Calculated properties

hafnium niobium boride (Hf3NbB4) (Amm2) by r²SCAN => interband ε2 (0.5 eV) 18, interband ε2 (0.75 eV) 15, interband ε2 (1 eV) 13, interband ε2 (1.25 eV) 13, interband ε2 (1.5 eV) 13, interband ε2 (2 eV) 18
Y6SnGe2S3 (C2/m) by r²SCAN => interband ε2 (3 eV) 8.4, interband ε2 (5 eV) 6.8
titanium palladium antimonide (TiPd12Sb3) (P4/mmm) by r²SCAN => interband ε2 (0.5 eV) 55, interband ε2 (0.75 eV) 46, interband ε2 (1 eV) 39, interband ε2 (1.25 eV) 29, interband ε2 (1.5 eV) 35, interband ε2 (2 eV) 33
intermetallic HfCuGa (P63mc) by r²SCAN => interband ε2 (3 eV) 13, interband ε2 (5 eV) 12
hafnium gallium antimonide (Hf10Ga3Sb3) (P-62m) by r²SCAN => interband ε2 (0.5 eV) 46, interband ε2 (0.75 eV) 35, interband ε2 (1 eV) 24, interband ε2 (1.25 eV) 25, interband ε2 (1.5 eV) 24, interband ε2 (2 eV) 21
intermetallic BaMg2Ga2 (I4/mmm) by r²SCAN => interband ε2 (3 eV) 8.9, interband ε2 (5 eV) 4.3
scandium copper antimonide (Sc2CuSb4) (P-4m2) by r²SCAN => interband ε2 (3 eV) 16, interband ε2 (5 eV) 6.8
YPdGa (Pnma) by r²SCAN => interband ε2 (0.5 eV) 82, interband ε2 (0.75 eV) 59, interband ε2 (1 eV) 33, interband ε2 (1.25 eV) 26, interband ε2 (1.5 eV) 19, interband ε2 (2 eV) 12
intermetallic Mg14AgGa (Amm2) by r²SCAN => interband ε2 (3 eV) 2.9, interband ε2 (5 eV) 0.66
yttrium nickel bismuth antimonide (Y4Ni4Bi3Sb5) (P-4m2) by r²SCAN => interband ε2 (0.5 eV) 101, interband ε2 (0.75 eV) 46, interband ε2 (1 eV) 29, interband ε2 (1.25 eV) 16, interband ε2 (1.5 eV) 11, interband ε2 (2 eV) 10
NiPtZn2 (I4/mmm) by r²SCAN => interband ε2 (3 eV) 11, interband ε2 (5 eV) 6.7
intermetallic LaCu10Ag (Pmmm) by r²SCAN => interband ε2 (3 eV) 11, interband ε2 (5 eV) 5.3
intermetallic Y2Au4ZnIn (P4/mmm) by r²SCAN => interband ε2 (3 eV) 5.7, interband ε2 (5 eV) 6.9
intermetallic MnIr3 (I4/mmm) by r²SCAN => interband ε2 (0.5 eV) 182, interband ε2 (0.75 eV) 106, interband ε2 (1 eV) 67, interband ε2 (1.25 eV) 51, interband ε2 (1.5 eV) 49, interband ε2 (2 eV) 39
yttrium cobalt indium carbide (Y2CoInC) (P4/mmm) by r²SCAN => interband ε2 (3 eV) 11, interband ε2 (5 eV) 4.9
Pd6CuZn5 (Cmmm) by r²SCAN => interband ε2 (3 eV) 9.2, interband ε2 (5 eV) 5.8
intermetallic Fe2Rh3Pt2 (Cmmm) by r²SCAN => interband ε2 (0.5 eV) 173, interband ε2 (0.75 eV) 105, interband ε2 (1 eV) 75, interband ε2 (1.25 eV) 51, interband ε2 (1.5 eV) 41, interband ε2 (2 eV) 30
Ti8C5O3 (R-3m) by r²SCAN => interband ε2 (3 eV) 9.4, interband ε2 (5 eV) 9.9
intermetallic Au2Bi3 (P21/m) by r²SCAN+rVV10 => interband ε2 (3 eV) 11, interband ε2 (5 eV) 5.1
intermetallic MgZrZn4 (P6/mmm) by r²SCAN => interband ε2 (0.5 eV) 13, interband ε2 (0.75 eV) 12, interband ε2 (1 eV) 13, interband ε2 (1.25 eV) 16, interband ε2 (1.5 eV) 15, interband ε2 (2 eV) 20
ScRuPdAl (F-43m) by r²SCAN => interband ε2 (3 eV) 12, interband ε2 (5 eV) 13
intermetallic BaLaPd10 (Pmmm) by r²SCAN => interband ε2 (0.5 eV) 42, interband ε2 (0.75 eV) 31, interband ε2 (1 eV) 28, interband ε2 (1.25 eV) 33, interband ε2 (1.5 eV) 29, interband ε2 (2 eV) 20
PtTe (R-3m) by r²SCAN+rVV10 => interband ε2 (0.5 eV) 29, interband ε2 (0.75 eV) 21, interband ε2 (1 eV) 21, interband ε2 (1.25 eV) 23, interband ε2 (1.5 eV) 21, interband ε2 (2 eV) 25
intermetallic FeCoNi6 (P4/mmm) by r²SCAN => interband ε2 (3 eV) 13, interband ε2 (5 eV) 4.4
Ca4Pd2Au5 (P2/m) by r²SCAN => interband ε2 (3 eV) 6.2, interband ε2 (5 eV) 5.2
intermetallic MnCoPdAl (F-43m) by r²SCAN => interband ε2 (0.5 eV) 5.3, interband ε2 (0.75 eV) 2.1, interband ε2 (1 eV) 3.5, interband ε2 (1.25 eV) 7.4, interband ε2 (1.5 eV) 11, interband ε2 (2 eV) 22
iridium platinum boride (IrPt3B2) (C2/m) by r²SCAN => interband ε2 (3 eV) 13, interband ε2 (5 eV) 9.2
lanthanum ruthenium rhodium silicide (LaRuRhSi2) (I-4m2) by r²SCAN => interband ε2 (0.5 eV) 21, interband ε2 (0.75 eV) 26, interband ε2 (1 eV) 22, interband ε2 (1.25 eV) 15, interband ε2 (1.5 eV) 15, interband ε2 (2 eV) 17
intermetallic Ag5Ga2Al2 (C2/m) by r²SCAN => interband ε2 (0.5 eV) 109, interband ε2 (0.75 eV) 79, interband ε2 (1 eV) 58, interband ε2 (1.25 eV) 42, interband ε2 (1.5 eV) 35, interband ε2 (2 eV) 22
strontium magnesium copper germanide (SrMg2Cu2Ge2) (R-3m) by r²SCAN => interband ε2 (0.5 eV) 6.8, interband ε2 (0.75 eV) 3.3, interband ε2 (1 eV) 1.5, interband ε2 (1.25 eV) 5.2, interband ε2 (1.5 eV) 11, interband ε2 (2 eV) 14
Ba2Ag4Ga3Sn (P-4m2) by r²SCAN => interband ε2 (0.5 eV) 77, interband ε2 (0.75 eV) 47, interband ε2 (1 eV) 31, interband ε2 (1.25 eV) 28, interband ε2 (1.5 eV) 26, interband ε2 (2 eV) 15
V2Co3Ga2 (R-3m) by r²SCAN => interband ε2 (0.5 eV) 22, interband ε2 (0.75 eV) 22, interband ε2 (1 eV) 22, interband ε2 (1.25 eV) 24, interband ε2 (1.5 eV) 22, interband ε2 (2 eV) 27